First-principles data

Formula	System	Theory	Remark	Result
surface reaction cyclo[C(CH3)(SiH2)CHCHCHCH](ads) → cyclo[C(CH3)(SiH)CHCHCHCH](ads) + H(ads) on PtSi(011) (Si termination, b < a < c setting)	-	optB88-vdW//rev-vdW-DF2	not checked against measurements	reaction energy (each species adsorbed separately) -0.10 eV
binding of F⁻ to [FeF4(H2O)2]⁻ in water to give [FeF5(H2O)]²⁻ and H2O	-	ωB97M-V/C-PCM//B3LYP-D4 with no outer waters	the same calculation in ωB97M-V/SMD missed its lab check	log10 of the binding constant at 25 °C 9.0
gas-phase dissociation WCpH2⁺ → WH2⁺ (rearranged) + Cp	-	ωB97M-V//ωB97X-D3(BJ)	not checked against measurements	dissociation energy at 0 K 5.77 eV
non-crystalline Al2O3 carrying 7.2 OH per nm² of surface	surface Al atom (bonded to 5 O, and to O of the adsorbate; 1.9 Å below the adsorbate-free surface's top heavy atom) beside intact adsorbed EtCOOH, at a coverage of 0.90/nm²	r²SCAN+rVV10	one small patch, and a learned potential made the glass; the surface is metastable, as it has a lower form	shortest bond length Al-O 1.81 Å; longest bond length Al-O 2.19 Å; bond length Al-O (to the adsorbate) 1.90 Å